With DD-r2SCANH with spin-orbit coupling, we obtain for orthorhombic CdScInS₄ (space group Imma) a calculated bandgap of 2.72 eV.

Calculations on cubic Sr₂MnTiO₆ (space group Fm3̄m) with GGA-PBE yield a largest local moment of 2.30 μ_B, a saturation magnetization of 0.00 T and an energy gain of the FM state over the most stable alternative spin configuration of -46 meV per magnetic atom.